Compound	System	Method	Normal component of the Cl kinetic energy after 10.55 fs [eV]	Normal component of the Cl kinetic energy after 23.26 fs [eV]	Normal component of the Cl kinetic energy after 38.57 fs [eV]	Normal component of the Cl kinetic energy after 54.12 fs [eV]	Normal component of the Cl kinetic energy after 77.09 fs [eV]	Normal component of the Cl kinetic energy after 103.72 fs [eV]
initially bare W(110), then modified (added Cl: 1.2 per nm²)	recoil ejection of Cl from the surface, kick along the outward normal to the Cl atom, which has 3 Cl-W bonds to the surface and is outermost, 0.85 nm² cell at 0 K, one trajectory after a recoil of 4.43 eV	r2SCAN molecular dynamics	3.79	2.71	1.79	1.22	0.79	0.61